First-principles data

formula	space group	case	theory	remark	result
titanite-type CaGe2O5	C2/c	substitutional cobalt on the germanium site (Co_Ge) (6-fold site), 1 in every 8 substituted	DD-RSH-CAM	doubtful: the cells may differ in a second way, such as a distortion that only some of them made, so their differences needn't come from the stated change	calculated widest gap in the density of states around EF 3.977 eV
Ba3SSe2	P-3m1	substitutional nitrogen on the sulfur site (N_S), 1 in every 4 substituted	HSE06	-	calculated widest gap in the density of states around EF 2.039 eV; calculated energy of the lowest unoccupied state relative to the highest occupied state 2.039 eV; total spin magnetic moment of the cell 1 μ_B; largest on-site spin moment 0.577 μ_B